First-principles data

1. Y₂Hf₂GeSi (P4mm): DFT-LDA ΔEf -0.7 eV/atom
2. SnRuGe (F4̄3m): hybrid DFT (HSE06) (remark: doubtful: it includes the strain energy of another functional's geometry) ΔEf 0.0 eV/atom
3. YInS₂ (R3̄m): DFT (r2SCAN) ΔEf -1.6 eV/atom
4. CaCu₂Se₂ (P3̄m1): GAM ΔEf -0.6 eV/atom
5. RbGeSbI₆ (P312): SevenNet-0 (machine-learned potential) ΔEf -0.8 eV/atom
6. In₇NP₃As₃ (R3m): MS0 (remark: doubtful: it includes the strain energy of another functional's geometry) ΔEf -0.1 eV/atom
7. Sr₂Y (R3̄m): DFT (PBEsol) ΔEf 0.2 eV/atom
8. InAlAsP (P-4m2): SCAN (remark: doubtful: it includes the strain energy of another functional's geometry) ΔEf -0.5 eV/atom
9. InAl₄As₄Sb (R3m): PET-MAD-S 1.6+D3(BJ) (machine-learned potential) ΔEf -0.4 eV/atom
10. CdSiBr₆ (R3̄): optB88-vdW ΔEf -0.9 eV/atom
11. CaZnPN (P4/nmm): DFT (r2SCAN) ΔEf -0.7 eV/atom
12. CsIF₆ (R3̄): r2SCAN+D3(BJ)-ATM ΔEf -2.1 eV/atom